First-principles data

Crystal, Symmetry, Functional, Remark, Result, lab value
monoclinic AsO₄P, "Cc, no. 9", HSE06, -, total magnetic moment per atom 0.0 μB per atom, -
hexagonal Br₆CaInLa, "P6̄, no. 174", "r2SCAN, of the electrons alone, at long wavelengths", -, refractive index n 2.115; double refraction 0.048, -
orthorhombic NiSSe, "Pmn2₁, no. 31", r2SCAN, -, computed min. direct gap 0.54 eV, -
cubic Ba₂O₆TaTl, "Fm3̄m, no. 225", r2SCAN, -, mh* along the heaviest direction 0.77 mₑ; energy separation between the highest and second-highest valence bands at the VBM k-point 0.00 eV; minimum energy separation to the next conduction band for states near the CBM 1.79 eV; smallest separation ΔE_min to the next band for near-edge hole states 0.00 eV; abs(Ec↑ − Ec↓) 0.00 eV; splitting between the spin-up and spin-down valence band maxima 0.00 eV, -
tetragonal LiNi₃O₄, "I4/mmm, no. 139", r2SCAN+U, the magnetic order is undecided, maximum atomic magnetic moment μ_max 1.65 μB; magnetic polarization J 0.00 T; absolute value of the spin polarization at EF 0.0 %; ferromagnetic stabilization energy relative to the lowest competing magnetic order -11 meV per magnetic atom, -
trigonal CsO₄RbSe, "P3m1, no. 156", r2SCAN, -, total magnetic moment per atom 0.0 μB per atom, -
rhombohedral GaS₂Sc, "R3̄m, no. 166", "an independent-particle absorption spectrum (r2SCAN, shifted to HSE06's gap)", -, IPA optical dielectric constant 8.46; independent-particle birefringence Δn in the long-wavelength limit 0.196; static refractive index in the independent-particle approximation 2.91; difference in optical absorption threshold between polarizations 0.26 eV; computed optical absorption edge minus bandgap 1.53 eV, -
Li5Al6H2F2, R-3m, r2SCAN+rVV10, -, average volume per atom 12 A^3/atom, -
monoclinic Ca₇Mg₅O₂₄Te₄, "P2, no. 3", HSE06, -, computed bandgap 5.1 eV, -
Ba3Rh4Pb4, I-43m, r2SCAN, -, total magnetic moment per atom 0.0 μB per atom, -
trigonal Cl₃Ge₂Li, "P3̄m1, no. 164", "r2SCAN+D4, averaged at 300 K", -, average effective mass of holes 0.59 mₑ, -
hexagonal AcSi₃Ti, "P6₃/mmc, no. 194", r2SCAN, -, ΔHf -0.6 eV atom⁻¹, -
rhombohedral FLi₂, "R3̄m, no. 166", r2SCAN+rVV10, -, crystal density 1.55 g/cm^3; E_coh 3.38 eV atom⁻¹; DOS at EF 0.122 per eV per atom, -
SrZnSb2, Pnma, r2SCAN, -, avg. screening shift (Sb 3d5/2) 0.30 eV, -
Ge(SeO3)2, Pa-3, r2SCAN+D4, -, crystal density 4.63 g/cm^3; energy above the lowest-energy combination of other phases 12 meV atom⁻¹, "density 4.64 g/cm³ (β, cubic, single crystal, X-ray density from lattice parameters)"
Sr2PdTiO6, P63/mmc, r2SCAN, without LO-TO splitting, highest Γ-point phonon frequency 841 1/cm, -